* amorphous SiO$_2$ with 4.1 OH/nm², reaction O-H* + Ru(EtCp)2 → O-Ru(EtCp)* + EtCpH (Ru(EtCp)2 = bis(ethylcyclopentadienyl)ruthenium) at a full inhibitor layer of butyltrihydroxysilane (bound by Si(nBu)(OH)3 + H* → SiC4H11O2* + H2O; 2.8 per nm²), less one molecule per cell,, cell footprint 1.45 nm², gas pressure set to 10 Pa: transition-state theory on HSE06-D3(BJ)//r2SCAN+rVV10 (remark: not checked against measurements; one patch of a glass that a learned potential made; the separated products may be too high; the slab has a lower form; with estimated vibrations) −k$_B$ d ln k$_{des}$/d(1/T) of the gaseous product at 250 °C 0.79 eV, decadic logarithm of the rate constant for release of the gaseous product from the surface in s⁻¹ at 250 °C 10.1
* a-Si$_3$N$_4$ with 4.3 NH$_2$/nm² and 4.3 NH/nm², reaction C3H7Cl2Si* + H2O → C3H8Cl2OSi + H* at a full inhibitor layer of trichloro(propyl)silane (bound by Si(nPr)Cl3 + H* → SiC3H7Cl2* + HCl; 2.6 per nm²), cell footprint 1.16 nm², gas pressure set to 10 Pa: transition-state theory on HSE06-D3(BJ)//r2SCAN+rVV10 (remark: r2SCAN+rVV10 missed its lab check on layers' densities and losses; its edge-sharing tetrahedra may be unusually reactive; one patch of a glass that a learned potential made; the slab has a lower form) −k$_B$ d ln k$_{des}$/d(1/T) of the gaseous product at 250 °C 0.75 eV, decadic logarithm of the rate constant for release of the gaseous product from the surface in s⁻¹ at 250 °C 10.7